Computed values

Task: estimate the r2SCAN+rVV10 result for a freestanding (011)-oriented Hf0.5Zr0.5O2 thin film 8 cation layers thick, cut from the ferroelectric orthorhombic Pca2_1 phase (3 H2O adsorbed per side and 1 H⁺ moved to the negative side from the positive side for every 37 Å², alternately stacked Hf and Zr planes, polar direction parallel to c) (remark: not checked against measurements).
Answer: average M–OH distance for OH bridging 3 metal centers on the P+ side 2.26 Å and mean q_Bader of OH bound to 3 cations (P+ surface) -0.69 e